Computed values

aluminum nitride (AlN), vacancy-zinc pair (VAl–ZnAl), charge -1, spin 3/2, about Cs symmetry, nucleus: Al with 4 N at 1.86 to 1.89 Å, 5.02 Å from the atom with the most spin, mean of 2 alike by r2SCAN on HSE06 geometries (remark: the isotropic part lacks core polarization) → isotropic component of the aluminum-27 hyperfine interaction -9.23 MHz, ²⁷Al anisotropic hyperfine constant b (A∥ = a + 2b) 0.29 MHz
corundum (alumina), zinc-lanthanum pair (ZnAl–LaAl), charge 0, spin 1/2, about C1 symmetry, nucleus: Al with 6 O at 1.85 to 1.96 Å, 1.9 Å from the atom with the most spin by HSE (remark: the isotropic part lacks core polarization) → isotropic component of the aluminum-27 hyperfine interaction -12.0 MHz, ²⁷Al anisotropic hyperfine constant b (A∥ = a + 2b) 1.98 MHz